Simulation summary

1. bare (110) face of molybdenum, reaction [C6H5N]H* + GaCl3 → [C6H5N]GaCl2* + HCl at a full inhibitor layer of aniline (bound by aniline → C6H6N* + ½ H2; 2.6 per nm²), 1.54 nm² surface unit cell: rev-vdW-DF2//r2SCAN+rVV10 (remark: not checked against measurements) ΔE, separated reactants → separated products 0.58 eV
2. I⁻ + ReI⁺ ion-pair channel of gas-phase ReI2 under electron impact: B2GP-PLYP-D3(BJ)//ωB97X-D3(BJ) (remark: not checked against measurements) thermochemical threshold at 0 K 8.01 eV
3. IrAl (Pm-3m, no. 221), isolated 2.33 nm thick (110) slab, 11-atomic-layer film with current flowing along [1-10] at 300 K: RPBE on rescaled r2SCAN geometries (remark: not checked against measurements) ballistic conductance per unit width at E − E_F = -0.2 eV 9.13 G₀/nm, ballistic conductance per unit width at E − E_F = -0.1 eV 8.31 G₀/nm, ballistic conductance per unit width at E − E_F = +0.1 eV 8.00 G₀/nm, ballistic conductance per unit width at E − E_F = +0.2 eV 9.49 G₀/nm
4. a-InZnO (In:Zn = 1:5), Zn atom (bonded to 4 O; 2.28 Å from the defect) at interstitial H (charge -1; as a hydroxyl; nearest metals Zn at 2.3 Å, Zn at 2.4 Å, Zn at 2.4 Å, Zn at 2.5 Å and In at 2.8 Å): DFT (r2SCAN) (remark: not checked against measurements; a learned potential made the glass; it may ionize in a larger cell; metals trap two of the electrons, and in HSE06 such forms are almost never as stable as charge +1; without the cell's charged background, about 0.2 eV higher per unit of positive charge; with the core hole its sign may differ) Zn 1s XPS binding energy shift (initial-state approximation) referenced to the mean of all Zn sites in the defect-free film 0.09 eV, Zn 1s binding energy shift in the initial-state approximation, relative to the same atom without the defect 0.07 eV
5. a-InGaO (In:Ga = 1:2), O atom (neighbours Ga at 1.89 Å (which has 4 O), Ga at 1.95 Å (3 O), In at 2.16 Å (5 O), In at 2.28 Å (7 O); 3.01 Å from the defect) at an O vacancy holding one H (charge 0; as H on metal; the missing O was bonded to 2 Ga; nearest metals Ga at 1.6 Å, Ga at 1.9 Å, Ga at 2.6 Å, In at 3.2 Å and Ga at 3.5 Å): HSE06 on r2SCAN geometries (remark: a learned potential made the glass; it may ionize in a larger cell; this form is never the stable one in HSE06) s-channel spin population in the atom's projector augmented-wave sphere 0.008 electrons, p contribution to the atom's net spin in its projector augmented-wave (PAW) sphere 0.030 electrons
6. OH-terminated amorphous SiO2 (4.1 OH nm⁻²), reaction C4H12NSi* + H2 → C4H13NSi + H* at a full inhibitor layer of bis(dimethylamino)dimethylsilane (bound by SiMe2(NMe2)2 + H* → SiC4H12N* + C2H7N; 2.1 per nm²), 1.45 nm² surface unit cell, gas-phase pressure of 10 Pa: transition-state theory on optB88-vdW//r2SCAN+rVV10 (remark: r2SCAN+rVV10 missed its lab check on layers' densities and losses; one patch of a glass that a learned potential made; the loss may only thin the layer; the slab has a lower form) log10 of net reaction events per site per second at 150 °C, disregarding competing reactions -27.1, log10 of net reaction events per site per second at 250 °C, disregarding competing reactions -21.4, log10 of net reaction events per site per second at 350 °C, disregarding competing reactions -17.5, log10 of net reaction events per site per second at 450 °C, disregarding competing reactions -14.7
7. m-HfO2, hydrogen–niobium complex (H_i–Nb_Hf), charge state +1, C1 symmetry: RPBE at r2SCAN's lattice length of the defect's H-O bond 0.987 angstrom, d(H···O) from the defect H to the closest acceptor it faces 1.914 angstrom
8. a-InZnO (In:Zn = 1:1), In atom (with a share of the trapped electrons; neighbours O at 2.15, 2.19 and 2.26 Å; nearest metal In at 2.97 Å; 1.96 Å from the defect) at an O vacancy (charge 0; the missing O was bonded to 3 In and 1 Zn; nearest metals In at 2.0 Å, In at 2.4 Å, Zn at 2.6 Å, In at 2.8 Å and Zn at 3.4 Å): r2SCAN ΔSCF (remark: not checked against measurements; a learned potential made the glass) ΔBE(In 3d) relative to the In mean in the defect-free film -0.14 eV